DFT results

When a (001)-oriented La2Mg4IrPd surface (space group Amm2, #38) (La-terminated, with 2 Mg and Ir beneath and, on the other side, La-terminated, with 2 Mg and Pd beneath) is calculated with r2SCAN meta-GGA, the mean surface energy γ is 0.85 J/m^2 and the average isotropic surface stress (positive = tensile) is 1.2 N/m. We ran r2SCAN meta-GGA on the (110) surface of Pt3In7 (space group Im-3m) (ending in In over Pt and, on the other side, ending in Pt over In) and found that its mean surface energy γ is 0.98 J/m^2 and its average isotropic surface stress (positive = tensile) is 0.5 N/m. We ran r2SCAN meta-GGA on a (110)-oriented Nb4Fe2N surface (space group Fd-3m, #227) (Fe-terminated, with 2 Nb beneath and, on the other side, Nb3Fe2N-terminated, with Fe beneath) and found that its mean surface energy γ is 2.70 J/m^2 and its average isotropic surface stress (positive = tensile) is 2.6 N/m. When a (001)-oriented SrIrGe3 surface (space group I4mm, #107) (terminated by a half-occupied layer of Sr, with Ge beneath and, on the other side, terminated by a half-occupied layer of Sr, with Ir beneath) is calculated with r2SCAN meta-GGA, the mean surface energy γ is 1.30 J/m^2 and the average isotropic surface stress (positive = tensile) is 0.7 N/m. When a (0001)-oriented BaSr3Cu4 surface (space group P3m1, #156) (Ba-terminated, with 2 Cu beneath and, on the other side, Sr-terminated, with 2 Cu, Sr and Sr beneath) is calculated with r2SCAN+rVV10, the mean surface energy γ is 0.37 J/m^2, the energy per unit area to cleave the crystal is 45.9 meV Å⁻² and the average isotropic surface stress (positive = tensile) is -0.2 N/m. When a (10-10)-oriented ScPtIn surface (space group P-62m, #189) (ScPtIn-terminated, with In beneath and, on the other side, In-terminated, with Pt beneath) is calculated with r2SCAN meta-GGA, the mean surface energy γ is 1.48 J/m^2 and the average isotropic surface stress (positive = tensile) is 1.3 N/m. We ran r2SCAN meta-GGA on a (001)-oriented LaPd2SbP surface (space group P4/nmm, #129) (terminated by a half-occupied layer of La, with Pd beneath and, on the other side, terminated by a half-occupied layer of La, with Sb beneath) and found that its mean surface energy γ is 1.32 J/m^2 and its average isotropic surface stress (positive = tensile) is 0.3 N/m. We ran r2SCAN meta-GGA on a (001)-oriented Mn3GeC surface (space group I4/mcm, #140) (MnGe-terminated, with Mn2C beneath and, on the other side, Mn2C-terminated, with MnGe beneath) and found that its mean surface energy γ is 1.57 J/m^2 and its average isotropic surface stress (positive = tensile) is 0.1 N/m. We ran r2SCAN+rVV10 on a (10-11)-oriented Hg4CdTe5 surface (space group P3m1, #156) (Hg-terminated, with Hg, Te, Te, Hg, Hg, Te, Te, Hg and Cd beneath and, on the other side, Te-terminated, with Te, Hg, Hg, Te, Te and Cd beneath) and found that its mean surface energy γ is 0.40 J/m^2 and its average isotropic surface stress (positive = tensile) is 0.0 N/m. We ran r2SCAN meta-GGA on the (001) surface of Fe5Al4Si (space group P4/mmm) (ending in Al over Fe, Al, Fe, Al and Fe and, on the other side, ending in Fe over Al and Fe) and found that its mean surface energy γ is 2.63 J/m^2 and its average isotropic surface stress (positive = tensile) is 1.6 N/m. We ran r2SCAN meta-GGA on a (01-12)-oriented Co2Sn3Te3 surface (space group R-3, #148) (Te-terminated, with Sn3Te2 beneath and, on the other side, terminated by 2 Sn, with 2 Te beneath) and found that its mean surface energy γ is 0.88 J/m^2 and its average isotropic surface stress (positive = tensile) is -0.1 N/m. We ran r2SCAN meta-GGA on a (110)-oriented Hf2NbSi2 surface (space group P4/mbm, #127) (terminated by a half-occupied layer of Si, with Hf beneath and, on the other side, terminated by a half-occupied layer of Si, with Hf2Si2 beneath) and found that its mean surface energy γ is 2.57 J/m^2 and its average isotropic surface stress (positive = tensile) is 2.2 N/m. We ran r2SCAN+rVV10 on a (101)-oriented MgHg4Se5 surface (space group I-4m2, #119) (Hg-terminated, with Se and Mg beneath and, on the other side, Se-terminated, with Hg and Se beneath) and found that its mean surface energy γ is 0.41 J/m^2 and its average isotropic surface stress (positive = tensile) is 0.2 N/m. We ran r2SCAN+rVV10 on a (001)-oriented Ag2SnSiTe4 surface (space group Fmm2, #42) (terminated by a half-occupied layer of Ag, with 2 Te beneath) and found that its mean surface energy γ is 0.30 J/m^2 and its average isotropic surface stress (positive = tensile) is 0.0 N/m. We ran r2SCAN meta-GGA on a (100)-oriented Ni4GeSi3 surface (space group P21/m, #11) (terminated by a half-occupied layer of GeSi, with 2 Si beneath and, on the other side, terminated by a half-occupied layer of GeSi, with 4 Ni beneath) and found that its mean surface energy γ is 2.17 J/m^2 and its average isotropic surface stress (positive = tensile) is 2.7 N/m. We ran r2SCAN meta-GGA on a (10-11)-oriented C14 MoBe2 surface (Mo-terminated, with 2 Be beneath and, on the other side, MoBe-terminated, with Be beneath) and found that its mean surface energy γ is 3.35 J/m^2 and its average isotropic surface stress (positive = tensile) is 2.3 N/m. When a (001)-oriented LaAu2In2 surface (space group I4/mmm, #139) (terminated by 2 In, with Au beneath and, on the other side, Au-terminated, with La beneath) is calculated with r2SCAN meta-GGA, the mean surface energy γ is 1.17 J/m^2 and the average isotropic surface stress (positive = tensile) is 0.8 N/m. When the (10-10) surface of TaNb2B6 (space group P6/mmm) (ending in B (out of 3 B) over B (out of 3 B) and TaNb2 and, on the other side, ending in 2 B (out of 3 B) over 2 B (out of 3 B) and TaNb2) is calculated with r2SCAN meta-GGA, the mean surface energy γ is 3.13 J/m^2 and the average isotropic surface stress (positive = tensile) is 2.2 N/m. When a (001)-oriented V2FeGe surface (space group Ama2, #40) (V-terminated, with Fe beneath and, on the other side, V-terminated, with Ge beneath) is calculated with r2SCAN meta-GGA, the mean surface energy γ is 2.50 J/m^2 and the average isotropic surface stress (positive = tensile) is 1.3 N/m. When a (110)-oriented Sc6Zr2N surface (space group C2/c, #15) (terminated by a half-occupied layer of Sc, with Sc and Sc beneath and, on the other side, terminated by a half-occupied layer of Sc, with Sc2N beneath) is calculated with r2SCAN meta-GGA, the mean surface energy γ is 1.50 J/m^2 and the average isotropic surface stress (positive = tensile) is 1.0 N/m. When a (111)-oriented Ni2FeO4 surface (space group Fd-3m, #227) (Ni-terminated, with Fe beneath and, on the other side, Fe-terminated, with 3 O beneath) is calculated with r2SCAN meta-GGA, the mean surface energy γ is 1.84 J/m^2 and the average isotropic surface stress (positive = tensile) is -0.7 N/m. We ran r2SCAN meta-GGA on a (101)-oriented LaIr2Ge2 surface (space group P4/nmm, #129) (IrGe-terminated, with IrGe and IrGe beneath and, on the other side, terminated by 2 La, with IrGe beneath) and found that its mean surface energy γ is 1.47 J/m^2 and its average isotropic surface stress (positive = tensile) is 1.4 N/m. When a (101)-oriented Ca2MgIr4Ge3 surface (space group P-4m2, #115) (terminated by a half-occupied layer of Ca, with IrGe beneath and, on the other side, terminated by a half-occupied layer of Ca, with MgIr beneath) is calculated with r2SCAN meta-GGA, the mean surface energy γ is 1.39 J/m^2 and the average isotropic surface stress (positive = tensile) is 1.5 N/m. When a (001)-oriented Y4PdPt3 surface (space group Pm, #6) (Pd-terminated, with Y beneath and, on the other side, Pt-terminated, with Y beneath) is calculated with r2SCAN meta-GGA, the mean surface energy γ is 1.31 J/m^2 and the average isotropic surface stress (positive = tensile) is 0.9 N/m. When a (001)-oriented Y4GaCBi surface (space group Cmcm, #63) (Y2GaCBi-terminated, with 2 Y beneath and, on the other side, terminated by 2 Y, with Y2GaCBi beneath) is calculated with r2SCAN meta-GGA, the mean surface energy γ is 1.31 J/m^2 and the average isotropic surface stress (positive = tensile) is 0.9 N/m. When a (10-11)-oriented InCr3VTe8 surface (space group R3m, #160) (Cr-terminated, with 3 Te beneath and, on the other side, In-terminated, with 4 Te beneath) is calculated with r2SCAN+rVV10, the mean surface energy γ is 0.53 J/m^2 and the average isotropic surface stress (positive = tensile) is 0.2 N/m. We ran r2SCAN meta-GGA on a (001)-oriented Hf5Si4 surface (space group P41212, #92) (Hf-terminated, with Hf and Si beneath and, on the other side, Hf-terminated, with Si beneath) and found that its mean surface energy γ is 2.18 J/m^2 and its average isotropic surface stress (positive = tensile) is 1.8 N/m. When a (110)-oriented Sr3Ti2VO9 surface (space group C2/m, #12) (terminated by a half-occupied layer of O, with SrVO beneath and, on the other side, terminated by a half-occupied layer of O, with SrTiO beneath) is calculated with r2SCAN+U, the mean surface energy γ is 1.14 J/m^2, the occupied surface-state energy referenced to the valence band top is 0.50 eV and the average isotropic surface stress (positive = tensile) is 0.3 N/m. We ran r2SCAN meta-GGA on a (011)-oriented YCoC2 surface (space group Amm2, #38) (Y-terminated, with C beneath and, on the other side, Co-terminated, with C beneath) and found that its mean surface energy γ is 2.39 J/m^2 and its average isotropic surface stress (positive = tensile) is 1.3 N/m. When the (100) surface of AgTi4(PO4)6 (space group P-1) (ending in AgO (out of AgO2) over O and, on the other side, ending in O (out of AgO2) over O) is calculated with r2SCAN meta-GGA, the mean surface energy γ is 0.67 J/m^2 and the average isotropic surface stress (positive = tensile) is 0.0 N/m. We ran r2SCAN meta-GGA on a (001)-oriented BaLaCuS3 surface (space group Pnma, #62) (Ba-terminated, with S beneath and, on the other side, Cu-terminated, with S beneath) and found that its mean surface energy γ is 0.59 J/m^2 and its average isotropic surface stress (positive = tensile) is 0.7 N/m. We ran r2SCAN meta-GGA on a (11-20)-oriented Ti6Sn2P surface (space group P-62m, #189) (Ti-terminated, with 2 Ti beneath and, on the other side, terminated by 2 Ti, with Sn2P beneath) and found that its mean surface energy γ is 1.83 J/m^2 and its average isotropic surface stress (positive = tensile) is 0.6 N/m.